[rev-vdW-DF2//r²SCAN+rVV10] bare Mo(110), reaction Mo(NMe2)4 → C8H23MoN4* + H* (by C-H scission; Mo(NMe2)4 = tetrakis(dimethylamido)molybdenum) at a full inhibitor layer of (dimethylamino)trimethylsilane (bound by SiMe3(NMe2) → SiC5H14N* + ½ H2; 2.0 per nm²), 1.54 nm² cell (remark: not checked against measurements): transition-state energy relative to the separated reactants = 0.83 eV, transition-state energy relative to the adsorbed state = 1.37 eV, transition-state energy difference between the inhibited and uninhibited surfaces (inhibited − uninhibited, each at its best site) = 4.37 eV, ΔE, separated reactants → adsorbed products = 0.49 eV
[optB88-vdW//r²SCAN+rVV10] clean (100)-oriented TiN surface, reaction [C5H7O2]* + HfCl4 → Cl* + [C5H7O2]HfCl3* at a full inhibitor layer of acetylacetone (enol) (bound by Hacac → C5H7O2* + ½ H2; 3.4 per nm²), lateral cell area: 1.78 nm² (remark: not checked against measurements; an unconfirmed saddle): transition-state energy relative to the separated reactants = 0.64 eV, transition-state energy relative to the adsorbed state = 1.14 eV